First-principles data

harmonic transition-state theory on r2SCAN+rVV10//rev-vdW-DF2 predicts that the surface reaction CH₃CO_ads → CH₃C_ads + O_ads on single-crystal Ru(0001) (remark: the same calculation in rev-vdW-DF2 missed its lab check on barriers) has a log10 k_fwd (s⁻¹) at 200 °C of 3.4, a log10 k_fwd (s⁻¹) at 300 °C of 5.0, a log10 k_fwd (s⁻¹) at 400 °C of 6.0 and a log10 of the reverse rate constant in s⁻¹ at 300 °C, per site at unit coverages of -6.8.
harmonic transition-state theory on rev-vdW-DF2 gives the surface reaction CH₃C(O)CHCHCHCH* + O* ⟶ CH₂C(O)CHCHCHCH* + OH* on the Ir(211) slab (remark: this method missed its lab check on barriers; the barrier may be too low, as DFT didn't follow the whole path) a log10 of the forward rate constant in site⁻¹ s⁻¹ at 200 °C and unit coverages of 0.5, a log10 of the forward rate constant in site⁻¹ s⁻¹ at 300 °C and unit coverages of 2.6, a log10 of the forward rate constant in site⁻¹ s⁻¹ at 400 °C and unit coverages of 4.0 and a log10 of the reverse rate constant in s⁻¹ at 300 °C, per site at unit coverages of -0.2.
harmonic transition-state theory on RPBE//rev-vdW-DF2 gives the surface reaction C₂H₂_ads → CHC_ads + H_ads on single-crystal Mo(111) a log10 k_fwd (s⁻¹) at 200 °C of 8.7, a log10 k_fwd (s⁻¹) at 300 °C of 9.5, a log10 k_fwd (s⁻¹) at 400 °C of 10.1, a log10 of the reverse rate constant in s⁻¹ at 300 °C, per site at unit coverages of 5.4 and a base-10 logarithm of the reactive sticking coefficient at 300 °C of 0.0.
harmonic transition-state theory on r2SCAN+rVV10//rev-vdW-DF2 predicts that SiIN(CH₃)₂_ads → SiN(CH₃)₂_ads + I_ads on silicon-terminated TaSi₂(101̄2) (remark: the same calculation in rev-vdW-DF2 missed its lab check on barriers) has a log10 k_fwd (s⁻¹) at 200 °C of 7.1, a log10 k_fwd (s⁻¹) at 300 °C of 8.2 and a log10 k_fwd (s⁻¹) at 400 °C of 9.0.
harmonic transition-state theory on rev-vdW-DF2 predicts that the reaction CH3NH* → CH2NH* + H* on Si-terminated C54-TiSi2(111) (remark: this method missed its lab check on barriers) has a log10 k_fwd (s⁻¹) at 200 °C of 0.6, a log10 k_fwd (s⁻¹) at 300 °C of 2.7, a log10 k_fwd (s⁻¹) at 400 °C of 4.2 and a log10 of the reverse rate constant in s⁻¹ at 300 °C, per site at unit coverages of 4.8.
harmonic transition-state theory on optB88-vdW//rev-vdW-DF2 predicts that the surface reaction PF₂_ads → PF_ads + F_ads on single-crystal Rh(211) (remark: the same calculation in rev-vdW-DF2 missed its lab check on barriers) has a log10 k_fwd (s⁻¹) at 200 °C of 7.6, a log10 k_fwd (s⁻¹) at 300 °C of 8.5, a log10 k_fwd (s⁻¹) at 400 °C of 9.2 and a log10 of the reverse rate constant in s⁻¹ at 300 °C, per site at unit coverages of 2.4.
harmonic transition-state theory on rev-vdW-DF2 predicts that SiCl₃_ads → SiCl₂_ads + Cl_ads on silicon-terminated NiSi₂(111) (remark: this method missed its lab check on barriers) has a log10 k_fwd (s⁻¹) at 200 °C of 3.6, a log10 k_fwd (s⁻¹) at 300 °C of 5.1, a log10 k_fwd (s⁻¹) at 400 °C of 6.2 and a log10 of the reverse rate constant in s⁻¹ at 300 °C, per site at unit coverages of 5.3.
harmonic transition-state theory on rev-vdW-DF2 predicts that the loss of one H atom from adsorbed SiH₃I to the Co/Si-terminated CoSi(100) surface, leaving SiH₂I* and H* (remark: this method missed its lab check on barriers; it probably has a faster way to split) has a log10 k_fwd (s⁻¹) at 200 °C of 10.6, a log10 k_fwd (s⁻¹) at 300 °C of 11.1, a log10 k_fwd (s⁻¹) at 400 °C of 11.5, a log10 of the reverse rate constant in s⁻¹ at 300 °C, per site at unit coverages of 8.6 and a base-10 logarithm of the reactive sticking coefficient at 300 °C of 0.0.
harmonic transition-state theory on optB88-vdW//rev-vdW-DF2 gives the reaction cyclo[C(CHCH2)CHCHCHCH]* + O* → cyclo[C(CHCH)CHCHCHCH]* + OH* on Co(0001) (remark: the same calculation in rev-vdW-DF2 missed its lab check on barriers) a log10 of the forward rate constant in site⁻¹ s⁻¹ at 200 °C and unit coverages of 2.1, a log10 of the forward rate constant in site⁻¹ s⁻¹ at 300 °C and unit coverages of 4.0, a log10 of the forward rate constant in site⁻¹ s⁻¹ at 400 °C and unit coverages of 5.4 and a log10 of the reverse rate constant in s⁻¹ at 300 °C, per site at unit coverages of 6.4.
harmonic transition-state theory on optB88-vdW//rev-vdW-DF2 gives the surface reaction CH₂NH₂_ads → CH₂NH_ads + H_ads on single-crystal Ni(111) (remark: the same calculation in rev-vdW-DF2 missed its lab check on barriers) a log10 k_fwd (s⁻¹) at 200 °C of 2.6, a log10 k_fwd (s⁻¹) at 300 °C of 4.5, a log10 k_fwd (s⁻¹) at 400 °C of 5.9 and a log10 of the reverse rate constant in s⁻¹ at 300 °C, per site at unit coverages of 4.4.
harmonic transition-state theory on optB88-vdW//rev-vdW-DF2 gives the decomposition of adsorbed Al(N(CH₃)₂)(CH₃O) to adsorbed Al(CH₃O) and N(CH₃)₂ on aluminum-terminated Al₃Ta(110) (remark: the same calculation in rev-vdW-DF2 missed its lab check on barriers) a log10 k_fwd (s⁻¹) at 200 °C of 3.1, a log10 k_fwd (s⁻¹) at 300 °C of 5.0, a log10 k_fwd (s⁻¹) at 400 °C of 6.3 and a log10 of the reverse rate constant in s⁻¹ at 300 °C, per site at unit coverages of 9.1.
harmonic transition-state theory on rev-vdW-DF2 gives the reaction CoCp(CO)2* → Co(CO)2* + (Cp)* on Co/Si-terminated CoSi2(110) (remark: this method missed its lab check on barriers; it probably has a faster way to split) a log10 k_fwd (s⁻¹) at 200 °C of 10.1, a log10 k_fwd (s⁻¹) at 300 °C of 10.8, a log10 k_fwd (s⁻¹) at 400 °C of 11.2, a log10 of the reverse rate constant in s⁻¹ at 300 °C, per site at unit coverages of 5.9 and a base-10 logarithm of the reactive sticking coefficient at 300 °C of 0.0.
harmonic transition-state theory on optB88-vdW//rev-vdW-DF2 gives the surface reaction AlHBr₂_ads → AlHBr_ads + Br_ads on single-crystal W(110) (remark: the same calculation in rev-vdW-DF2 missed its lab check on barriers; the saddle is mainly another motion than the bond's breaking) a log10 k_fwd (s⁻¹) at 200 °C of 12.0, a log10 k_fwd (s⁻¹) at 300 °C of 12.0, a log10 k_fwd (s⁻¹) at 400 °C of 12.1, a log10 of the reverse rate constant in s⁻¹ at 300 °C, per site at unit coverages of 7.0 and a base-10 logarithm of the reactive sticking coefficient at 300 °C of 0.0.
harmonic transition-state theory on RPBE//rev-vdW-DF2 predicts that the reaction cyclo[CH(SiCl₃)CHCHCHCH]* → (Cp)* + SiCl₃* on Ni/Si-terminated NiSi(111) has a log10 k_fwd (s⁻¹) at 200 °C of -1.6, a log10 k_fwd (s⁻¹) at 300 °C of 1.1, a log10 k_fwd (s⁻¹) at 400 °C of 3.0, a log10 of the reverse rate constant in s⁻¹ at 300 °C, per site at unit coverages of -4.4 and a base-10 logarithm of the reactive sticking coefficient at 300 °C of -14.1.
harmonic transition-state theory on rev-vdW-DF2 gives the reaction SiH2Br* → SiH2* + Br* on Si-terminated hexagonal MoSi2(10-11) (remark: this method missed its lab check on barriers) a log10 k_fwd (s⁻¹) at 200 °C of 12.0, a log10 k_fwd (s⁻¹) at 300 °C of 12.1 and a log10 k_fwd (s⁻¹) at 400 °C of 12.1.
harmonic transition-state theory on r2SCAN+rVV10//rev-vdW-DF2 gives the reaction ScHBr₂* + H* → ScBr₂* + H₂* on the Al/Sc-terminated Al₃Sc(111) surface (remark: the same calculation in rev-vdW-DF2 missed its lab check on barriers; the saddle is only one stage's, and another may be higher; DFT didn't follow the whole path) a log10 of the forward rate constant in site⁻¹ s⁻¹ at 200 °C and unit coverages of 3.6, a log10 of the forward rate constant in site⁻¹ s⁻¹ at 300 °C and unit coverages of 5.3, a log10 of the forward rate constant in site⁻¹ s⁻¹ at 400 °C and unit coverages of 6.5 and a log10 of the reverse rate constant in s⁻¹ at 300 °C, per site at unit coverages of 10.0.